Computed values

Crystal & Symmetry & Case & Theory & Remark & net magnetic moment μ [μ_B/atom] & measured \\
\hline
monoclinic Co$_2$CuPt & Cm, monoclinic & - & r2SCAN & - & 1.04 & - \\
MnB2 & P6/mmm & +1.6% biaxial strain in the (0001) plane & PBEsol & - & 0.00 & unstrained MnB2 (AlB2 type, P6/mmm): saturation moment per atom 0.0633 μB \\
orthorhombic NbSe$_4$V & Cmmm, orthorhombic & - & PBE & - & 0.11 & - \\
hexagonal Ag$_2$Mn$_3$NiO$_8$ & P6$_3$mc, hexagonal & - & r2SCAN & - & 0.79 & - \\
monoclinic LuMn$_{12}$P$_7$Sc & Pm, monoclinic & - & PBE & - & 0.23 & - \\
tetragonal SrRuO$_3$ (monostrontium ruthenate) & I4/mcm, tetragonal & +2.4% uniaxial strain along [100] & r2SCAN & - & 0.40 & unstrained SrRuO3 (orthorhombic perovskite, Pnma): saturation moment per atom 0.28 μB \\
Pb2HfRuO6 & I4/m & - & PBEsol & - & 0.20 & - \\
ScAu2CrO4 & P-3m1 & - & r2SCAN & - & 0.37 & - \\
VS$_2$ (vanadium(IV) sulfide) & - & 2D sheet, -1.2% biaxial strain in its plane & PW91 & doubtful & 0.03 & - \\
Re2Pt2SnSb & R3m & - & PW91 & - & 0.39 & - \\
tetragonal O$_6$PbRu$_2$Sr & I$\bar{4}$2m, tetragonal & +2% biaxial strain in the (110) plane & PBEsol & - & 0.31 & - \\
B2 MnZn & Pm-3m & -0.8% biaxial strain in the (001) plane & RPBE & - & 0.00 & - \\
rhombohedral Fe$_2$HfO$_6$Zn & R3, rhombohedral & - & PBE & - & 0.00 & - \\
Fe2Co2PtNi & P4mm & +2.4% biaxial strain in the (001) plane & PBE & - & 1.67 & - \\
CdCoF4 & Cmmm & +4.5% shear strain between [001] and [100] & PBEsol & - & 0.50 & - \\
rhombohedral Li$_2$Mn$_3$NiO$_8$ & R$\bar{3}$m, rhombohedral & -1% biaxial strain in the (0001) plane & LDA+U & not the ground state & 0.79 & unstrained LiNi0.5Mn1.5O4 (alloy, spinel): saturation moment per atom 0.469 μB (4.2 K) \\